First-principles data

1. BaPdAlSi2 (I-4m2): hybrid DFT (HSE06) (remark: doubtful: it includes the strain energy of another functional's geometry) ΔHf -0.58 eV per atom
2. Mg6Te5Se (No. 12): LAK ΔHf -0.85 eV per atom
3. Y6In5Ga (No. 65): DFT (PBEsol) ΔHf -0.56 eV per atom
4. Mg8Ta3NbO18 (P3): MACE-MPA-0 (machine-learned potential) ΔHf -2.96 eV per atom